Formula & Space group & Method & Fermi-level density of states [per eV per atom] \\
\hline
AuNbS₂ & P6₃/mmc & DFT-r2SCAN & 0.042 \\
NiRh₂Pt₅ & Fmmm & DFT-r2SCAN & 1.05 \\
NbIrAuZn & P4mm & DFT-r2SCAN & 0.43 \\
LaYCu₁₀ & Pmmm & DFT-r2SCAN & 0.52 \\